| compound | space group | case | method | remark | result |
|---|---|---|---|---|---|
| LuTaO4 | P-4m2 | - | LDA | doubtful | electron effective mass 0.62 m_e |
| Gd$_5$Ni$_6$Ga$_{11}$ | Cmmm | - | PBE+U | - | calculated gap between filled and empty bands at the mesh's k-points, which can be wider than the band gap (0 if under 0.1 eV) 0.00 eV |
| Li3PO4 | Pnma | -3% biaxial strain in the (001) plane | MACE-MPA-0 (machine-learned potential) | - | energy relative to the unstrained cell 9.236 meV/atom; mean in-plane stress, positive in tension -5.037 GPa |
| Ba$_2$PbMoO$_6$ | P4/mmm | - | PBE | - | formation energy -2.0 eV/atom |
| MgLa$_2$GeO$_6$ | P4/mmm | - | PBEsol | - | calculated band gap 3.0 eV |
| Mn$_5$ZnO$_8$ | F$\bar{4}$3m | - | PBE+U | - | magnetic moment 1.5 μB/atom |
| Nb$_2$GeAs | P6$_3$/mmc | - | LDA | - | density of states within about 0.2 eV of the Fermi level 0.562 states/eV per atom |
| Ba$_3$CaSb$_2$O | P4/mmm | - | MACE-MPA-0 (machine-learned potential) | - | elastic constant C44 0.57 GPa; Poisson's ratio (Hill average) 0.386 |
| Cd$_4$Zn$_2$S$_3$Se$_3$ | P3m1 | - | MACE-MPA-0 (machine-learned potential) | - | volume 26 Å³/atom |
| chalcopyrite CuGaSe2 | I-42d | -1.6% biaxial strain in the (001) plane | PBEsol | - | energy relative to the unstrained cell 3.093 meV/atom; mean in-plane stress, positive in tension -1.422 GPa |
| GeSb$_2$Se$_4$ | R$\bar{3}$m | - | rVV10 | - | volume 26 Å³/atom |
| BiTeI | - | free-standing 2D crystal | LDA | without LO-TO splitting | highest zone-center phonon 164 cm-1 |
| CoIn$_3$ | P4$_2$/mnm | +1.5% equibiaxial strain in (001), other strain components zero | SCAN | - | calculated band gap 0.0 eV |
| RbPbI$_2$Br | Pmmm | initially P21/m | PBEsol | - | formation energy -1.2 eV/atom |
| TaB$_2$ | P6/mmm | fixed VB$_2$ cell | PBEsol | - | density of states within about 0.2 eV of the Fermi level 0.227 states/eV per atom; mean Fermi velocity 11.21 10⁵ m/s |
| ordered K$_{1.5}$Li$_{1.5}$P$_{0.5}$As$_{0.5}$ | R3m | - | PBE | doubtful | hole mass (harmonic mean over directions) 1.807 m_e |
| CsCl-type MgRh | Pm$\bar{3}$m | - | PBEsol | - | formation energy -0.4 eV/atom |
| cubic perovskite PbSnO$_3$ | - | - | TPSS | - | electron effective mass 0.24 m_e |
| ordered Mg$_{0.25}$Cd$_{0.25}$Zn$_{0.5}$Te | Cm | +1.5% (001) biaxial strain | PET-OMAD-S (machine-learned potential) | - | volume 31 Å³/atom |
| RuPtGa$_2$ | P4/mmm | - | LDA | - | density 13.28 g/cm³; mean distance to the nearest neighbour 2.584 Å; lattice constant a 3.047 Å; lattice constant c 5.868 Å; mean distance from the Pt site to its 14 nearest neighbours 2.807 Å |
| PbGeSi4N8 | R3m | - | LDA | - | volume 10 Å³/atom |
| ordered In$_{0.4}$Ga$_{0.6}$P$_{0.2}$As$_{0.8}$ | R3m | - | revTPSS | doubtful: it includes the strain energy of another functional's geometry | formation energy -0.2 eV/atom |
| Mg$_4$MnO$_5$ | I4/mmm | -2% (001) biaxial strain | PBEsol | - | strain normal to the (001) plane 1.634 % |
| TiZrSe3Te | P21/m | - | PBE+D3(BJ) | - | density of states within about 0.4 eV of the Fermi level 0.320 states/eV per atom |